Calculations on the neutral $\mathrm{V_{O}}$ defect (4-fold site) in Al$_2$GaInO$_6$ (No. 146) (supercell of 40 atoms) with DFT (PBE) yield a mean radial displacement of the defect's first coordination shell (positive outward) of -0.044 Å and a maximum host-atom displacement of 0.517 Å.
Calculations on the neutral $\mathrm{In_{Ga}}$ defect in GaInS$_3$ (No. 155) (supercell of 30 atoms) with DFT (PBEsol) yield a mean radial displacement of the defect's first coordination shell (positive outward) of 0.102 Å and a maximum host-atom displacement of 0.133 Å.